At the GGA-PBEsol level, InGa4Al (space group C2/m) (remark: doubtful) shows a density of states within about 0.2 eV of the Fermi level of 0.397 states/eV per atom. At the GGA-PBEsol level, Sr at the Na position in elpasolite Cs$_{2}$NaYbCl$_{6}$ (1 in 4) shows a mean distance from the doped site to its 6 nearest neighbours of 2.763 Å. According to HSE06, Cl at the O position in rhombohedral K$_{3}$MoO$_{3}$F$_{3}$ (space group R3) (1 in 12) (remark: doubtful: two programs disagree under PBEsol) has a largest spin moment on one atom of 0.494 μB. According to r2SCAN+D4, Sb at the Se position (site 3 of 7) in trigonal InGa$_{7}$TeSe$_{7}$ (space group P3m1) (1 in 21) (remark: doubtful: the moment doesn't fit the electron count, so bands are partly filled on this k-mesh) has a calculated widest gap near the Fermi level of 0.292 eV and a calculated gap between filled and empty levels of 0.000 eV. According to HSEsol, orthorhombic SrCuZn$_{3}$ (space group Cmcm) has a density of states within about 0.2 eV of the Fermi level of 0.469 states/eV per atom. According to PBEsol+U, Zr2Ni2GaSb (space group I-42d) (remark: doubtful: the gap is so narrow that the bands may be inverted) has a hole mass (harmonic mean over directions) of 0.721 m_e. According to PET-OMat-S+D3(BJ) (machine-learned potential), rhombohedral InGa$_{4}$PAs$_{4}$ (space group R3m) (remark: without LO-TO splitting) has a top optical phonon of 353 cm⁻¹. According to optB88-vdW, a neutral vacancy on the Sn sublattice (site 5 of 6) in orthorhombic Si$_{7}$GeSn$_{6}$ (space group Imm2) (28-atom cell, from the pure elements) (remark: doubtful: it includes the strain energy of another functional's geometry) has a defect formation energy of 0.62 eV.